DFT results

With HSE06+BSE, we obtain for GeHfO8Zr2 [I-4] (1/1 superlattice) a ground-state direct-exciton binding energy of 0.675 eV, a lowest bright exciton energy of 5.363 eV, a reflectivity R(λ = 589 nm) of 14.54 % and an index of refraction at 589 nm of 2.233. With HSE06+BSE, we obtain for wurtzite-derived Mg2N3P a ground-state direct-exciton binding energy of 0.629 eV and a 589 nm refractive index with excitonic contributions included of 2.127.